the reaction N2O* → NO* + N* on Rh(111) precovered with 1.9 acac per nm², 1.57 nm² cell, acac: acetylacetonate by harmonic transition-state theory on rev-vdW-DF2 (remark: this method missed its lab check on clean surfaces' barriers) => log10 of the rate constant of the forward reaction in s⁻¹ at 200 °C 10.1, log10 of the rate constant of the forward reaction in s⁻¹ at 300 °C 10.5, log10 of the rate constant of the forward reaction in s⁻¹ at 400 °C 10.8, lg(k_rev/s⁻¹) at 300 °C, site-normalised, unit coverages -6.1, log10(sr) at 300 °C, with sr the reactive sticking coefficient without blocking by the layer -0.5
reaction Ir(hfac)(CO)2* → Ir(hfac)(CO)* + CO* on Ir(111) precovered with 4.3 C2H5 per nm², 1.61 nm² cell, hfac: hexafluoroacetylacetonate by harmonic transition-state theory on r2SCAN+rVV10//rev-vdW-DF2 (remark: the same calculation in rev-vdW-DF2 missed its lab check on clean surfaces' barriers; may be too fast, as any rise to the separated fragments isn't counted) => log10 of the rate constant of the forward reaction in s⁻¹ at 200 °C 9.9, log10 of the rate constant of the forward reaction in s⁻¹ at 300 °C 10.4, log10 of the rate constant of the forward reaction in s⁻¹ at 400 °C 10.8
dissociation of adsorbed HCl into Cl* and H* on Ru(0001) at a Cl precoverage of 6.9 nm⁻², surface cell area 1.02 nm² by harmonic transition-state theory on rev-vdW-DF2 (remark: this method missed its lab check on clean surfaces' barriers; an adsorbed state may be short-lived; the saddle is mainly another motion than the bond's breaking) => log10 of the rate constant of the forward reaction in s⁻¹ at 200 °C 10.3, log10 of the rate constant of the forward reaction in s⁻¹ at 300 °C 10.7, log10 of the rate constant of the forward reaction in s⁻¹ at 400 °C 11.0